Calculated properties

When Ta6RhAu (space group Pm-3) is calculated with r2SCAN, intrinsic part, bands filled at 300 K, the SHC for spin along the spin-current direction (r2SCAN) is 52 ħ/e S/cm and the σ_SH (r2SCAN) is -234 ħ/e S/cm.
When ScTa4C4 (space group C2/m) is calculated with r2SCAN, intrinsic part, bands filled at 300 K, the SHC for spin along the spin-current direction (r2SCAN) is 351 ħ/e S/cm and the σ_SH (r2SCAN) is -481 ħ/e S/cm.
We ran r2SCAN, intrinsic part, bands filled at 300 K on Mg3In (space group P63/mmc) and found that its SHC for spin along the spin-current direction (r2SCAN) is 49 ħ/e S/cm and its σ_SH (r2SCAN) is -145 ħ/e S/cm.
When NbSi (space group Cmcm) is calculated with r2SCAN, intrinsic part, bands filled at 300 K, the SHC for spin along the spin-current direction (r2SCAN) is 41 ħ/e S/cm and the σ_SH (r2SCAN) is -123 ħ/e S/cm.
When NbAs (space group I41md) is calculated with r2SCAN, intrinsic part, bands filled at 300 K, the SHC for spin along the spin-current direction (r2SCAN) is 30 ħ/e S/cm and the σ_SH (r2SCAN) is -154 ħ/e S/cm.
We ran r2SCAN, intrinsic part, bands filled at 300 K on Cu2GeTe2Se (space group Imm2) and found that its SHC for spin along the spin-current direction (r2SCAN) is 14 ħ/e S/cm and its σ_SH (r2SCAN) is 75 ħ/e S/cm.
We ran r2SCAN, intrinsic part, bands filled at 300 K on YPdPb (space group P-62m) and found that its SHC for spin along the spin-current direction (r2SCAN) is 82 ħ/e S/cm and its σ_SH (r2SCAN) is -4 ħ/e S/cm.
When HfBi4 (space group P4/mcc) is calculated with r2SCAN, intrinsic part, bands filled at 300 K, the SHC for spin along the spin-current direction (r2SCAN) is 164 ħ/e S/cm and the σ_SH (r2SCAN) is 29 ħ/e S/cm.
We ran r2SCAN, intrinsic part, bands filled at 300 K on ζ-Ta4C3 (space group R-3m) and found that its SHC for spin along the spin-current direction (r2SCAN) is 33 ħ/e S/cm and its σ_SH (r2SCAN) is -619 ħ/e S/cm.
We ran r2SCAN, intrinsic part, bands filled at 300 K on SrPd3O4 (space group Pm-3n) and found that its SHC for spin along the spin-current direction (r2SCAN) is 0 ħ/e S/cm and its σ_SH (r2SCAN) is 215 ħ/e S/cm.
When TaW (space group Fd-3m) is calculated with r2SCAN, intrinsic part, bands filled at 300 K, the SHC for spin along the spin-current direction (r2SCAN) is 0 ħ/e S/cm and the σ_SH (r2SCAN) is -532 ħ/e S/cm.
We ran r2SCAN, intrinsic part, bands filled at 300 K on ThSc2 (space group R-3m) and found that its SHC for spin along the spin-current direction (r2SCAN) is 232 ħ/e S/cm and its σ_SH (r2SCAN) is 337 ħ/e S/cm.
We ran r2SCAN, intrinsic part, bands filled at 300 K on Ti2GeC MAX phase (remark: two meshes differ by 31) and found that its SHC for spin along the spin-current direction (r2SCAN) is 44 ħ/e S/cm.
When Ag5Au4Zn2 (space group P2/m) is calculated with r2SCAN, intrinsic part, bands filled at 300 K, the SHC for spin along the spin-current direction (r2SCAN) is 206 ħ/e S/cm and the σ_SH (r2SCAN) is 335 ħ/e S/cm.
When orthorhombic PtSi is calculated with r2SCAN, intrinsic part, bands filled at 300 K, the SHC for spin along the spin-current direction (r2SCAN) is 88 ħ/e S/cm and the σ_SH (r2SCAN) is 97 ħ/e S/cm.
When Sr2Ta5O9 (space group P4/mmm) is calculated with r2SCAN, intrinsic part, bands filled at 300 K, the SHC for spin along the spin-current direction (r2SCAN) is 29 ħ/e S/cm and the σ_SH (r2SCAN) is -26 ħ/e S/cm.